ReTl7P8O16F16 (C2/m), (22-1) facet | r2SCAN+rVV10 (remark: perhaps lowered by a distortion) | surface energy σ 0.2 J m⁻²
Ru3Nb5 (Im-3m), (211) facet | r2SCAN | surface energy σ 2.6 J m⁻²
Sc2AuAgO4 (P2/m), (11-1) facet | r2SCAN+rVV10 | surface energy σ 1.0 J m⁻²
Pd6Ba9O2 (R3), (11-20) facet | r2SCAN | surface energy σ 0.5 J m⁻²
Mg2Ni2Ta2O9 (P-3c1), (10-12) surface | r2SCAN+U | surface energy σ 1.2 J m⁻²
Ni7Ta2Te (I4mm), (001) facet, no spin | r2SCAN+rVV10 | surface energy σ 0.3 J m⁻²
Sc3TeS (P21/m), (101) surface | r2SCAN | surface energy σ 0.9 J m⁻²
AlCaLiN2 (P2/m), (11-1) facet | r2SCAN | surface energy σ 1.0 J m⁻²
NaY2Se3 (P63/mmc), (0001) surface | r2SCAN | surface energy σ 0.5 J m⁻²
ZnNi2Mg3La3 (P-62m), (30-31) facet, no spin | PBEsol | surface energy σ 1.0 J m⁻²
In9Ni4Nd11 (Cmmm), (110) facet, no spin | r2SCAN | surface energy σ 1.0 J m⁻²
ScErS3 (Pnma), (101) facet | r2SCAN | surface energy σ 0.8 J m⁻²
Co2Mn (I4/mmm), (102) facet | r2SCAN | surface energy σ 2.5 J m⁻²
Al9Mn3Y2 (Cmcm), (110) facet | r2SCAN | surface energy σ 1.4 J m⁻²
SnMgNa2Si4O12 (P2/c), (100) facet | r2SCAN | surface energy σ 1.4 J m⁻²
Cr2Hf (Fd-3m), (111) facet | r2SCAN | surface energy σ 2.3 J m⁻²